hcp Hf (P63/mmc) was studied in r²SCAN, where its cohesive energy per atom equals 6.43 eV/atom. In the lab, it shows a cohesive energy of 6.44 eV per atom (0 K).